DFT results

r2SCAN+rVV10 predicts that an iron substitutional on platinum (Fe_Pt) in Ti3Rh2Pt2 (space group C2/m, monoclinic) (1 in every 8 substituted) has a substitution energy E_sub of 2.24 eV.
GW (G0W0@r2SCAN) predicts that CsAg3Se2 (space group C2/m, monoclinic) has a calculated band gap E_g of 0.94 eV.